compound & system & method & remark & result \\
\hline
surface reaction CH₂CHCH₂O_ads → CH₂CHCH₂_ads + O_ads on single-crystal Ni(111) & - & rev-vdW-DF2 & this method missed its lab check & intrinsic activation energy of the surface step, from the adsorbed reactant 0.48 eV \\
Rh(acac)3* → Rh(acac)2* + acac* on B-precovered Rh(111) (23.5 B/nm²) & 1.57 nm² cell, acac: acetylacetonate & rev-vdW-DF2 & this method missed its lab check on clean surfaces' barriers; the surface itself rearranges; the layer has a lower arrangement that the search missed; the search may have missed a lower arrangement of the layer; DFT didn't follow the whole path & intrinsic activation energy of the surface step, from the adsorbed reactant 0.94 eV \\
Ir(acac)3* → Ir(acac)2* + acac* on B-precovered Ir(111) (23.0 B/nm²) & 1.61 nm² cell, acac: acetylacetonate & RPBE//rev-vdW-DF2 & the layer has a lower arrangement that the search missed; the search may have missed a lower arrangement of the layer; the path may rise further; only an estimate, as no saddle converged & intrinsic activation energy of the surface step, from the adsorbed reactant 2.70 eV; apparent activation barrier, referenced to the gas-phase reactant 2.46 eV \\
reaction Ru(dmpd)2* → Ru(CH3C(CH)CHC(CH2)CH3)(dmpd)* + H* on Ru(10-15) precovered with 11.8 H per nm² & 1.69 nm² cell, dmpd: 2,4-dimethylpentadienyl & r2SCAN+rVV10//rev-vdW-DF2 & the same calculation in rev-vdW-DF2 missed its lab check on clean surfaces' barriers; an adsorbed state may be short-lived & intrinsic activation energy of the surface step, from the adsorbed reactant 0.02 eV \\
the reaction Al(CH3)2Cl* → Al(CH3)2* + Cl* on Al-terminated θ-CuAl2(001) precovered with 2.2 Me-amd per nm² & 1.83 nm² cell, Me-amd: N,N'-dimethylacetamidinate & rev-vdW-DF2 & this method missed its lab check on clean surfaces' barriers; the layer rearranges into a lower form than its reference; the layer has a lower arrangement that the search missed; counts from the reactant's rearranged layer; the top may be too high, as its layer is in a higher form than the reactant's & intrinsic activation energy of the surface step, from the adsorbed reactant 0.43 eV \\
the reaction CHCHCC* → CCHCC* + H* on Al/Ru-terminated RuAl(110) & - & r2SCAN+rVV10//rev-vdW-DF2 & the same calculation in rev-vdW-DF2 missed its lab check; the slab's lower magnetic state isn't used & intrinsic activation energy of the surface step, from the adsorbed reactant 0.72 eV \\
the reaction PH3* → PH2* + H* on Al-terminated NiAl(100) & - & RPBE//rev-vdW-DF2 & - & intrinsic activation energy of the surface step, from the adsorbed reactant 0.38 eV; apparent activation barrier, referenced to the gas-phase reactant -0.09 eV \\
reaction Zr(MeCp)2* → Zr(cyclo[C(CH3)CHCCHCH])(MeCp)* + H* on Al-terminated D023-ZrAl3(110) & - & rev-vdW-DF2 & this method missed its lab check; the barrier may be too low, as DFT didn't follow the whole path & intrinsic activation energy of the surface step, from the adsorbed reactant 0.71 eV \\
reaction Al(CH3CH(CH2)CH3)Cl2* → AlCl2* + CH3CH(CH2)CH3* on Al/Cu-terminated η2-CuAl(001) (axes b < c < a) & - & optB88-vdW//rev-vdW-DF2 & the same calculation in rev-vdW-DF2 missed its lab check & intrinsic activation energy of the surface step, from the adsorbed reactant 0.58 eV; apparent activation barrier, referenced to the gas-phase reactant -1.75 eV \\
the reaction SiI3CH3* → CH3* + SiI3* on Si-terminated hexagonal MoSi2(10-11) & - & rev-vdW-DF2 & this method missed its lab check & intrinsic activation energy of the surface step, from the adsorbed reactant 1.59 eV; apparent activation barrier, referenced to the gas-phase reactant 0.87 eV \\
reaction Hf(HBr)N* → HfN* + HBr* on Hf/N-terminated HfN(100) & - & optB88-vdW//rev-vdW-DF2 & the same calculation in rev-vdW-DF2 missed its lab check; freeing the products takes more than this barrier; a reactant or product has no intact minimum; further bonds break past the saddle & intrinsic activation energy of the surface step, from the adsorbed reactant 0.21 eV \\
reaction Pt(CH3)3(Cp)* → Pt(CH3)3* + (Cp)* on Si-terminated PtSi(011) (axes b < a < c) precovered with 5.7 I per nm² & 1.58 nm² cell & r2SCAN+rVV10//rev-vdW-DF2 & the same calculation in rev-vdW-DF2 missed its lab check on clean surfaces' barriers; the surface itself rearranges; the layer rearranges into a higher form than its reference, and a lower one may exist & intrinsic activation energy of the surface step, from the adsorbed reactant 1.19 eV; apparent activation barrier, referenced to the gas-phase reactant 0.67 eV \\
the reaction SiBr2CH3* → SiBrCH3* + Br* on Si-terminated ZrSi2(021) (axes c < a < b) & - & rev-vdW-DF2 & this method missed its lab check; the saddle has no imaginary mode on a rigid slab; further bonds break past the saddle & intrinsic activation energy of the surface step, from the adsorbed reactant 0.24 eV \\
AlI₃* → AlI₂* + I* on Cl-precovered Al/Ir-terminated IrAl(110) (7.8 Cl/nm²) & 1.02 nm² cell & r2SCAN+rVV10//rev-vdW-DF2 & the same calculation in rev-vdW-DF2 missed its lab check on clean surfaces' barriers; the layer rearranges into a higher form than its reference, and a lower one may exist; the barrier may be too high, as the path starts above the reactants' lowest state; the saddle is mainly another motion than the bond's breaking & intrinsic activation energy of the surface step, from the adsorbed reactant 0.42 eV \\
the reaction SiHBr3* → SiHBr2* + Br* on Si/Ti-terminated C54-TiSi2(131) (axes a < b < c) & - & r2SCAN+rVV10//rev-vdW-DF2 & the same calculation in rev-vdW-DF2 missed its lab check; it probably has a faster way to split; further bonds break past the saddle & intrinsic activation energy of the surface step, from the adsorbed reactant 0.16 eV; apparent activation barrier, referenced to the gas-phase reactant -1.05 eV \\
the reaction SiF2CH3* → SiFCH3* + F* on Ni/Si-terminated NiSi(010) (axes b < a < c) & - & optB88-vdW//rev-vdW-DF2 & the same calculation in rev-vdW-DF2 missed its lab check & intrinsic activation energy of the surface step, from the adsorbed reactant 0.47 eV \\
surface Al(CH₃)₃ splitting into Al(CH₃)₂ and CH₃, all adsorbed, on Al/Sc-terminated Al₃Sc(111) precovered with 7.7 Br per nm² & 1.16 nm² cell & rev-vdW-DF2 & this method missed its lab check on clean surfaces' barriers & intrinsic activation energy of the surface step, from the adsorbed reactant 1.68 eV; apparent activation barrier, referenced to the gas-phase reactant 1.22 eV \\
reaction AlI₃* → AlI₂* + I* on Al-terminated Al₃Ti(110) precovered with 6.4 I per nm² & 1.4 nm² cell & rev-vdW-DF2 & this method missed its lab check on clean surfaces' barriers; the layer rearranges into a higher form than its reference, and a lower one may exist; an adsorbed state may be short-lived; it may split as it lands; the layer has a lower arrangement that the search missed; the surface itself rearranges; only an estimate, as no saddle converged; the reactant is unbound in this method, so this means little & intrinsic activation energy of the surface step, from the adsorbed reactant 0.71 eV \\
bond scission of adsorbed CHCHCC that gives C₂H₂* and C2* on the Al-terminated (101̄1) surface of Ni₂Al₃ & - & rev-vdW-DF2 & this method missed its lab check & intrinsic activation energy of the surface step, from the adsorbed reactant 1.27 eV \\
MoOCl₄(ads) → MoOCl₃(ads) + Cl(ads) on Mo(321) at a B precoverage of 16.2 nm⁻² & 1.11 nm² cell & RPBE//rev-vdW-DF2 & it may split as it lands; the search may have missed a lower arrangement of the layer; the top lies below the separated reactants or products & intrinsic activation energy of the surface step, from the adsorbed reactant -0.03 eV \\
elementary step SiHBr* → SiBr* + H* on the Si-terminated (210) surface of HfSi (cell with b < c < a) & - & RPBE//rev-vdW-DF2 & - & intrinsic activation energy of the surface step, from the adsorbed reactant 0.41 eV \\
CH₄(ads) → CH₃(ads) + H(ads) on Si-terminated CoSi₂(111) at a CH₃ precoverage of 5.4 nm⁻² & 1.12 nm² cell & optB88-vdW//rev-vdW-DF2 & the same calculation in rev-vdW-DF2 missed its lab check on clean surfaces' barriers; the surface itself rearranges & intrinsic activation energy of the surface step, from the adsorbed reactant 1.49 eV; apparent activation barrier, referenced to the gas-phase reactant 1.28 eV; transition-state destabilisation relative to the clean surface, both energies referenced to the gas (positive = less stable) 0.04 eV \\
loss of one I atom from adsorbed SiClI₃ to the surface, forming SiClI₂* and I*, on Si-terminated Mo₅Si₃(110) & - & r2SCAN+rVV10//rev-vdW-DF2 & the same calculation in rev-vdW-DF2 missed its lab check & intrinsic activation energy of the surface step, from the adsorbed reactant 1.32 eV; apparent activation barrier, referenced to the gas-phase reactant -1.13 eV \\
dissociation of adsorbed Co(CH₂CHCH₂)(CO)₃ into adsorbed Co(CH₂CHCH₂)(CO)₂ and CO on the Co/Si-terminated CoSi(100) surface bearing 5.1 CH₃ per nm² & 1.56 nm² cell & rev-vdW-DF2 & this method missed its lab check on clean surfaces' barriers & intrinsic activation energy of the surface step, from the adsorbed reactant 0.48 eV; apparent activation barrier, referenced to the gas-phase reactant -0.74 eV \\
surface reaction AlHF_ads → AlF_ads + H_ads on single-crystal Pt(111) & - & rev-vdW-DF2 & this method missed its lab check; the saddle is mainly another motion than the bond's breaking & intrinsic activation energy of the surface step, from the adsorbed reactant 0.07 eV \\
H transfer to the surface (SiH₃CH₃* → SiH₂CH₃* + H*) on the Si-terminated Mo₃Si(110) slab with a preadsorbed O layer of 17.0 atoms nm⁻² & 1.35 nm² cell & RPBE//rev-vdW-DF2 & the surface itself rearranges; the layer rearranges into a lower form than its reference; it may split as it lands; the layer has a lower arrangement that the search missed; counts from the reactant's rearranged layer; the top may be too high, as its layer is in a higher form than the reactant's; the search may have missed a lower arrangement of the layer; may include a further rebuilding of the surface & intrinsic activation energy of the surface step, from the adsorbed reactant 1.55 eV \\
reaction SiH2I2* → SiHI2* + H* on Si-terminated IrSi(011) (axes b < a < c) precovered with 2.5 CH2CHCH2 per nm² & 1.57 nm² cell & rev-vdW-DF2 & this method missed its lab check on clean surfaces' barriers; it may split as it lands & intrinsic activation energy of the surface step, from the adsorbed reactant 0.28 eV \\
dissociation of adsorbed SiH₃Cl into adsorbed SiH₂Cl and H on F-covered, Si-terminated tetragonal WSi₂(112) (16.9 F nm⁻²) & 1.24 nm² cell & r2SCAN+rVV10//rev-vdW-DF2 & the same calculation in rev-vdW-DF2 missed its lab check on clean surfaces' barriers; the surface itself rearranges; the layer has a lower arrangement that the search missed; the barrier may be too high, as the path starts above the reactants' lowest state; the layer rearranges into a higher form than its reference, and a lower one may exist; may include a further rebuilding of the surface & intrinsic activation energy of the surface step, from the adsorbed reactant 2.43 eV \\
reaction SiH₃N(CH₃)₂* → SiH₂N(CH₃)₂* + H* on Ni-terminated δ-Ni₂Si(100) (axes b < a < c) precovered with 5.7 CO per nm² & 1.05 nm² cell & r2SCAN+rVV10//rev-vdW-DF2 & the same calculation in rev-vdW-DF2 missed its lab check on clean surfaces' barriers; the layer rearranges into a higher form than its reference, and a lower one may exist; an adsorbed state may be short-lived; it may split as it lands & intrinsic activation energy of the surface step, from the adsorbed reactant 0.01 eV \\
decomposition of adsorbed SiH₃N(CH₃)₂ to adsorbed SiH₂N(CH₃)₂ and adsorbed H on silicon-terminated NbSi₂(101̄2) with 13.7 preadsorbed silicon atoms per square nanometer & 1.53 nm² cell & r2SCAN+rVV10//rev-vdW-DF2 & the same calculation in rev-vdW-DF2 missed its lab check on clean surfaces' barriers; the surface itself rearranges; the layer has a lower arrangement that the search missed; the barrier may be too high, as the path starts above the reactants' lowest state & intrinsic activation energy of the surface step, from the adsorbed reactant 1.02 eV \\